First-principles data

When Sc3CBi (Pm-3m) is calculated with r²SCAN, at 300 K with vibrations, the volume at 300 K with vibrations by r2SCAN is 19.19 Å³ per atom. When ZrGeTe3 (Pnma) is calculated with r²SCAN+rVV10, the volume is 31.9 Å³ per atom. We ran r²SCANh on tetragonal As4 Be1 Ge2 Zn1 (I-4, tetragonal) and found that its magnetic moment is 0.00 μB per atom. When orthorhombic Ga3 Zn1 Zr4 (Imm2, orthorhombic) is calculated with anisotropic Eliashberg theory in r²SCAN, the superconducting temperature by anisotropic Eliashberg theory in r2SCAN is 0.9 K. When CaLaFeMoO6 (P21) is calculated with r²SCAN+U, for one domain at 0 K, the size of the longitudinal piezoelectric coefficient d along c is 0.0 pC/N. When hexagonal Al9 B1 O18 Sr1 Zr1 (P6$_3$/m, hexagonal) is calculated with r²SCAN, the density is 4.26 g/cm³ and the cohesive energy is 6.56 eV/atom. When cubic Mg3 O4 V1 (Pm-3m, cubic) is calculated with HSE06, on the structure from r²SCAN+U, of the electrons alone, at long wavelengths, the birefringence is 0.000 and the refractive index is 1.873. When Ag2ZnO4 (I41/amd) is calculated with r²SCAN+U, the formation energy is -0.52 eV per atom. We ran G0W0 with spin-orbit coupling on rhombohedral barium titanium oxide (R3m, rhombohedral) and found that its calculated band gap is 4.24 eV. When BaTiO3 (P4mm) is measured, the band gap is 3.3 eV (n-type). We ran r²SCAN on tetragonal Ga16 Pd3 Y4 (P4/mmm, tetragonal) and found that its mean ε2 of the transitions between bands from 800 to 2500 nm is 42.0, its mean absorption of a small sphere in water from 700 to 1350 nm is 3.22 μm² per μm³ and its mean absorption of a small sphere in water from 400 to 700 nm is 10.7 μm² per μm³. When a monoclinic As1 Cd2 P3 Si2(101) slab (C2, monoclinic) is calculated with r²SCAN+rVV10, the ionization energy is 5.52 eV. We ran r²SCAN on Fe3Zn10 (Fmm2) and found that its density is 7.70 g/cm³, its energy above competing phases is 2 meV/atom, its cohesive energy is 2.22 eV/atom and its states at Fermi level is 0.32 per eV per atom.